Simulation summary

tetragonal FeBiO3, (001) in-plane biaxial strain of -0.8% by rev-vdW-DF2 (remark: doubtful) -> orientationally averaged effective hole mass (harmonic average) 1.692 m_0
monoclinic Si2GeO6 (space group C2, #5), (001) in-plane biaxial strain of +3.6% by GLLB-SC (remark: doubtful) -> orientationally averaged effective hole mass (harmonic average) 3.878 m_0
HfO2 (space group P42/nmc), +1.5% biaxial strain in the (001) plane by PBEsol (remark: doubtful) -> orientationally averaged effective hole mass (harmonic average) 1.504 m_0, strain energy 8.645 meV atom⁻¹
tetragonal Re2AuCuO8 (space group I-4, #82) by PBE+U -> orientationally averaged effective hole mass (harmonic average) 1.949 m_0
orthorhombic CdPbTe2 (space group Pmn21, #31) by GLLB-SC -> orientationally averaged effective hole mass (harmonic average) 0.314 m_0
rhombohedral Li2Na2TeSe (space group R3m, #160) by PBE -> orientationally averaged effective hole mass (harmonic average) 0.627 m_0, G_H 9.11 GPa, Young's modulus E in the Hill approximation 24.37 GPa, second-order elastic constant C11 35.13 GPa, second-order elastic constant C12 20.53 GPa
orthorhombic AlLaO3 (space group Imma, #74), (001) in-plane biaxial strain of +1.2% by r2SCAN+D4 (remark: doubtful) -> orientationally averaged effective hole mass (harmonic average) 1.689 m_0
MoTe2, ultrathin sheet by PBEsol -> orientationally averaged effective hole mass (harmonic average) 0.697 m_0, average in-plane Young's modulus Y_2D 88.18 N/m
monoclinic MoWO6 (space group Pm, #6) by rev-vdW-DF2 (remark: doubtful) -> orientationally averaged effective hole mass (harmonic average) 1.774 m_0
tetragonal SnZrBa2O6 (space group P4/mmm, #123), (001) in-plane biaxial strain of +0.5% by rSCAN -> orientationally averaged effective hole mass (harmonic average) 1.248 m_0
tetragonal TiHfPb2O6 (space group P4/mmm, #123) by PBEsol -> orientationally averaged effective hole mass (harmonic average) 0.426 m_0
orthorhombic SnHfS4 (space group Pmn21, #31), under 20 GPa pressure by PBE -> orientationally averaged effective hole mass (harmonic average) 0.259 m_0